Crystal, Space group, Case, Theory, Substitution energy [eV]
Pt3In2, P63/mmc, "Ge substituting for In (site 1 of 3), 1 in 16", PET-OMAD-S (machine-learned potential), 0.31